DFT (PBE) run on VWGe2Si2 in Cmmm, (010) slab, 16.1 Å thick finished: D(E) averaged from about 0.2 eV below to about 0.2 eV above E_F = 0.494 states/eV per atom
DFT-LDA run on rock-salt ScBi in Fm-3m, (001) surface, 14.9 Å film finished: D(E) averaged from about 0.2 eV below to about 0.2 eV above E_F = 0.199 states/eV per atom
DFT (PBEsol) run on Ta3Cu in Pm-3m, (111) slab, 4.6 Å thick finished: D(E) averaged from about 0.2 eV below to about 0.2 eV above E_F = 1.361 states/eV per atom
r2SCAN+SOC run on LaTh3Zn2 in Fmm2, (110) slab, 7.3 Å thick finished: D(E) averaged from about 0.2 eV below to about 0.2 eV above E_F = 1.053 states/eV per atom
revPBE run on HfZr3 in P63/mmc finished: D(E) averaged from about 0.2 eV below to about 0.2 eV above E_F = 0.903 states/eV per atom
vdW-DF2 run on Cr in Im-3m, (001) slab, 9.8 Å thick (remark: doubtful) finished: D(E) averaged from about 0.2 eV below to about 0.2 eV above E_F = 0.504 states/eV per atom, near-E_F spin polarization = 12.77 %, highest spin magnetic moment among all atomic sites = 2.608 μ_B
vdW-DF-cx run on TiTa in Cmmm finished: D(E) averaged from about 0.2 eV below to about 0.2 eV above E_F = 1.825 states/eV per atom, mean carrier speed at the Fermi energy = 3.470 10⁵ m/s
DFT (PBEsol) run on ScVSn2 in Pmn21, (100) slab, 4.2 Å thick finished: D(E) averaged from about 0.2 eV below to about 0.2 eV above E_F = 0.967 states/eV per atom, near-E_F spin polarization = 28.30 %, highest spin magnetic moment among all atomic sites = 2.223 μ_B
BLYP run on CrTe in Fm-3m, (001) slab, 11.4 Å thick finished: D(E) averaged from about 0.2 eV below to about 0.2 eV above E_F = 0.531 states/eV per atom, near-E_F spin polarization = 96.51 %, highest spin magnetic moment among all atomic sites = 3.801 μ_B
DFT (PBEsol) run on Sc3In in Pm-3m, (111) slab, 5.2 Å thick finished: D(E) averaged from about 0.2 eV below to about 0.2 eV above E_F = 1.704 states/eV per atom
DFT (PBE) run on SrNi2Ge2 in I4/mmm, (100) surface, 6.3 Å film finished: D(E) averaged from about 0.2 eV below to about 0.2 eV above E_F = 0.497 states/eV per atom
DFT (PBEsol) run on MoSiC2 in P63mc finished: D(E) averaged from about 0.2 eV below to about 0.2 eV above E_F = 0.343 states/eV per atom